DFT results

compound & symmetry & case & method & workfunction [eV] \\
\hline
Zr8N3O2 & C2/m, monoclinic & (110) slab, 16.5 Å film & HSE06 & 2.97 \\
LaSc2Rh9 & C2/m, monoclinic & (100) slab, 4.2 Å film & r²SCAN & 4.41 \\
LaNi2In & P63/mmc, hexagonal & (10-10) slab, 11.5 Å film & r²SCAN & 3.29 \\
LaAu2GaSi & P4/nmm & (100) surface, 8.7 Å film & BLYP & 3.57 \\
ZrCoSi & Pnma, orthorhombic & (100) slab, 9.6 Å film & r²SCAN & 4.78 \\
MgLa2Al & Fm-3m, cubic & (110) slab, 13.5 Å film & HSE12s & 3.36 \\
Zr2AlSi2 & - & slab cut parallel to the (100) plane, about 8 Å thick (on the ordered crystal's own axes), with Sn for the outermost Al & MS-PBEl & 4.12 \\
La3In2Ga & P-3m1, trigonal & (10-10) slab, 9.4 Å film & HSE06 & 3.08 \\